r2SCAN molecular dynamics run on a-SiO2 with an areal Si-CH3 density of 4.1 per nm², one impact of a neutral 35 eV Ar atom, normal incidence, aimed at a point 0.1 Å from the middle of the widest gap between the top atoms, trajectory passing 1.83 Å from an O atom 1.7 Å below the top and 1.53 Å from an O atom 2.5 Å below the top, slab at 0 K, depth measured down from the host's highest atom, negative above it (remark: the total energy wasn't well conserved; one trajectory, not a mean; a learned potential made the glass) finished: kinetic energy of the slab (at 31.8 fs) = 3.07 eV, kinetic energy of the slab (at 37.8 fs) = 7.79 eV, kinetic energy of the slab (at 135.5 fs) = 11.80 eV, kinetic energy of the slab (at 299 fs) = 11.54 eV, kinetic energy of the slab (at 456.5 fs) = 7.64 eV, kinetic energy of the slab (at 665 fs) = 5.63 eV
r2SCAN molecular dynamics run on reconstructed β-Si3N4(0001) surface, free of adsorbates, one impact of a neutral 5 eV H atom, perpendicular impact on a slab at 0 K, lateral offsets of 1.78 Å from N lying 0.8 Å below the uppermost host atom and 0.46 Å from Si lying 1.9 Å below it, depth negative above that atom (remark: one trajectory, not a mean) finished: kinetic energy of the slab (at 12.6 fs) = 0.32 eV, kinetic energy of the slab (at 14.8 fs) = 0.26 eV, kinetic energy of the slab (at 16.9 fs) = 0.20 eV, kinetic energy of the slab (at 19 fs) = 0.17 eV, kinetic energy of the slab (at 23.3 fs) = 0.19 eV, kinetic energy of the slab (at 25.4 fs) = 0.22 eV
r2SCAN molecular dynamics run on clean Si(100)-p(2×2) asymmetric-dimer surface after addition of 13.5 F/nm², one impact of a neutral 50 eV Ar atom, off-normal angle 30°, line of incidence missing F at 1.0 Å above the top by 1.53 Å and F at 0.9 Å above the top by 1.74 Å, substrate at 0 K, z measured downward from the highest host atom, z < 0 above (remark: one trajectory, not a mean) finished: kinetic energy of the slab (at 0.8 fs) = 0.00 eV, kinetic energy of the slab (at 5 fs) = 0.00 eV, kinetic energy of the slab (at 9.2 fs) = 0.01 eV, kinetic energy of the slab (at 13.5 fs) = 0.24 eV, kinetic energy of the slab (at 17.9 fs) = 1.43 eV, kinetic energy of the slab (at 22.3 fs) = 2.06 eV